Simulation summary

Crystal	Symmetry	System	Method	Remark	Result
Heusler ScAu$_2$Al	-	(110) surface plane, 11.5 Å thick film	DFT (r2SCAN)	-	mean distance to the nearest neighbour 2.777 Å; distance between the film's outermost nuclei 9.465 Å; shortest distance between two atoms 2.741 Å
Li2UBr6	C2/m, No. 12	(010) facet, 11.7 Å thick	DFT-PBEsol	-	mean distance to the nearest neighbour 2.603 Å; distance between the film's outermost nuclei 9.882 Å; shortest distance between two atoms 2.542 Å
Fe$_3$Co$_2$ intermetallic	P4/mmm	(110) surface plane, 5.9 Å thick film	DFT (r2SCAN)	-	mean distance to the nearest neighbour 2.421 Å; distance between the film's outermost nuclei 4.198 Å; shortest distance between two atoms 2.388 Å
Ti$_5$NiGa$_4$ intermetallic	P4/mmm	(110) surface plane, 7.8 Å thick film	DFT (r2SCAN)	-	mean distance to the nearest neighbour 2.679 Å; distance between the film's outermost nuclei 6.040 Å; shortest distance between two atoms 2.469 Å
Pd$_2$Au$_2$Al intermetallic	I4/mmm	(001) surface plane, 9.0 Å thick film	DFT (r2SCAN)	-	mean distance to the nearest neighbour 2.679 Å; distance between the film's outermost nuclei 6.945 Å; shortest distance between two atoms 2.558 Å
Mo3Ru2Ni	P-6m2	(11-20) surface, 4.1 Å film	DFT (r2SCAN)	-	mean distance to the nearest neighbour 2.481 Å; distance between the film's outermost nuclei 2.535 Å; shortest distance between two atoms 2.273 Å
palladium silver gallium fluoride (PdAg$_2$GaF$_6$)	P-1	(110) surface plane, 6.5 Å thick film	DFT (r2SCAN)	-	mean distance to the nearest neighbour 2.001 Å; distance between the film's outermost nuclei 5.692 Å; shortest distance between two atoms 1.826 Å
CuSn$_2$ intermetallic	Pnma	(001) surface plane, 17.6 Å thick film	DFT (r2SCAN)	-	mean distance to the nearest neighbour 2.686 Å; distance between the film's outermost nuclei 15.97 Å; shortest distance between two atoms 2.568 Å
sodium lithium beryllium phosphide (NaLiBe$_2$P$_2$)	P-3m1	(11-20) surface plane, 3.6 Å thick film	DFT-PBEsol	-	mean distance to the nearest neighbour 2.312 Å; distance between the film's outermost nuclei 3.330 Å; shortest distance between two atoms 2.106 Å
MgLaAg$_2$ intermetallic	P6$_3$/mmc	(10-10) surface plane, 12.5 Å thick film	DFT (r2SCAN)	-	mean distance to the nearest neighbour 2.924 Å; distance between the film's outermost nuclei 10.95 Å; shortest distance between two atoms 2.828 Å
cobalt diselenide	Fd-3m	(001) surface plane, 7.2 Å thick film	DFT-PBEsol	-	mean distance to the nearest neighbour 2.261 Å; distance between the film's outermost nuclei 4.776 Å; shortest distance between two atoms 2.202 Å
Sc2SnO2	I4/mmm	(100) surface, 3.6 Å film	DFT-PBEsol	-	mean distance to the nearest neighbour 2.205 Å; distance between the film's outermost nuclei 2.737 Å; shortest distance between two atoms 1.981 Å
D024 ZrPd$_3$	-	(10-11) surface plane, 9.7 Å thick film	DFT (r2SCAN)	-	mean distance to the nearest neighbour 2.738 Å; distance between the film's outermost nuclei 8.508 Å; shortest distance between two atoms 2.690 Å
CaNi$_2$Ga intermetallic	P6$_3$/mmc	(10-10) surface plane, 3.5 Å thick film	DFT (r2SCAN)	-	mean distance to the nearest neighbour 2.429 Å; distance between the film's outermost nuclei 3.115 Å; shortest distance between two atoms 2.391 Å
In2AlAs3	Cmc21	(110) surface, 8.2 Å film	hybrid DFT (HSE06)	-	mean distance to the nearest neighbour 2.498 Å; distance between the film's outermost nuclei 7.824 Å; shortest distance between two atoms 2.405 Å
Sb$_2$SSe$_2$	R3m	2D slab, 1-layer-thick film	HSE06+D3	-	mean distance to the nearest neighbour 2.764 Å; height between the outermost atoms 6.721 Å; lattice constant a 3.954 Å
CaMg$_5$Cu$_2$ intermetallic	Immm	(010) surface plane, 8.2 Å thick film	DFT (r2SCAN)	-	mean distance to the nearest neighbour 2.727 Å; distance between the film's outermost nuclei 7.078 Å; shortest distance between two atoms 2.638 Å
sodium lutetium selenide (NaLuSe$_2$)	R-3m	(11-20) surface plane, 6.0 Å thick film	hybrid DFT (HSE06)	-	mean distance to the nearest neighbour 2.766 Å; distance between the film's outermost nuclei 4.189 Å; shortest distance between two atoms 2.663 Å
Au$_5$Cu$_4$ intermetallic	I4/mmm	(001) surface plane, 5.5 Å thick film	DFT (r2SCAN)	-	mean distance to the nearest neighbour 2.579 Å; distance between the film's outermost nuclei 3.863 Å; shortest distance between two atoms 2.476 Å
Ag$_2$InSe$_2$S	Cc	(010) surface plane, 18.7 Å thick film	DFT (r2SCAN)	-	mean distance to the nearest neighbour 2.503 Å; distance between the film's outermost nuclei 17.46 Å; shortest distance between two atoms 2.425 Å
potassium vanadium bromide (K$_2$VBr$_6$)	-	film with its surfaces parallel to the (111) planes, approximately 12 Å thick, indexed in the ordered unit cell, with Ag on the outermost K sites	DFT-PBEsol	-	mean distance to the nearest neighbour 2.581 Å; height between the outermost atoms 8.916 Å; distance from a replaced site to the nearest atom of the rest of the film 2.592 Å
BaSrSbI	R3m	(11-20) surface plane, 9.8 Å thick film	hybrid DFT (HSE06)	-	mean distance to the nearest neighbour 3.284 Å; distance between the film's outermost nuclei 7.653 Å; shortest distance between two atoms 3.183 Å
PtSbTe	P2$_1$3	(001) surface plane, 13.1 Å thick film	DFT (r2SCAN)	-	mean distance to the nearest neighbour 2.685 Å; distance between the film's outermost nuclei 11.62 Å; shortest distance between two atoms 2.652 Å
Y$_3$CBi	P6$_3$/mmc	(10-10) surface plane, 11.7 Å thick film	DFT (r2SCAN)	-	mean distance to the nearest neighbour 2.597 Å; distance between the film's outermost nuclei 9.648 Å; shortest distance between two atoms 2.386 Å
tantalum vanadium oxide (TaVO$_5$)	P4/n	(100) surface plane, 13.6 Å thick film	DFT-PBEsol	-	mean distance to the nearest neighbour 1.742 Å; distance between the film's outermost nuclei 13.07 Å; shortest distance between two atoms 1.576 Å
GaTeSiAs	P3m1	2D slab, 3-layer stack	HSE06+D3	-	mean distance to the nearest neighbour 2.453 Å; height between the outermost atoms 21.47 Å; mean spacing of the layers 8.355 Å
Mn$_4$GaC$_2$As	P-6m2	(11-20) surface plane, 5.8 Å thick film	DFT-PBEsol	-	mean distance to the nearest neighbour 2.034 Å; distance between the film's outermost nuclei 5.230 Å; shortest distance between two atoms 1.857 Å
cesium potassium sodium telluride (CsKNa$_2$Te$_2$)	P-3m1	(10-10) surface plane, 4.6 Å thick film	hybrid DFT (HSE06)	-	mean distance to the nearest neighbour 3.132 Å; distance between the film's outermost nuclei 3.605 Å; shortest distance between two atoms 2.938 Å
cobalt gallium germanide (Co$_4$Ga$_3$Ge)	P4/mmm	(110) surface plane, 4.0 Å thick film	DFT-PBEsol	-	mean distance to the nearest neighbour 2.464 Å; distance between the film's outermost nuclei 2.390 Å; shortest distance between two atoms 2.433 Å
BaMn$_2$Bi$_2$ intermetallic	I4/mmm	(101) surface plane, 12.9 Å thick film	DFT-PBEsol	not the ground state	mean distance to the nearest neighbour 2.779 Å; distance between the film's outermost nuclei 11.32 Å; shortest distance between two atoms 2.625 Å
La$_2$In intermetallic	Pnma	(001) surface plane, 14.6 Å thick film	DFT-PBEsol	-	mean distance to the nearest neighbour 3.237 Å; distance between the film's outermost nuclei 13.01 Å; shortest distance between two atoms 3.155 Å
RuAgCu2	-	(11-20) film, about 8 Å thick, with Pt for the outermost Ag	DFT-PBEsol	-	mean distance to the nearest neighbour 2.464 Å; height between the outermost atoms 6.819 Å; distance from a replaced site to the nearest atom of the rest of the film 2.533 Å